CuBaAs [P6_3/mmc, No. 194] by r2SCAN+rVV10 -> total magnetic moment per atom 0.00 Bohr magnetons per atom